Calculated properties

## Ga0.75Fe0.25P in F-43m, random alloy
r²SCAN results
mean nearest neighbour distances (Ga–P): 2.36 Å
mean nearest neighbour distances (Fe–P): 2.33 Å

## Ni0.125Mg0.875WO4 in P2/c, random alloy
r2SCAN+U results
mean nearest neighbour distances (Ni–O): 2.08 Å
mean nearest neighbour distances (Mg–O): 2.09 Å

## AlSb₁₋ₓPₓ (x = 0.745) in #216, substitutionally disordered alloy
r2SCAN+rVV10 results
mean nearest neighbour distances (Al–Sb): 2.60 Å
mean nearest neighbour distances (Al–P): 2.39 Å

## In₂O₂.₉₃₈Se₀.₀₆₂ in #206, substitutionally disordered alloy
r²SCAN results
mean nearest neighbour distances (In–O): 2.20 Å
mean nearest neighbour distances (In–Se): 2.51 Å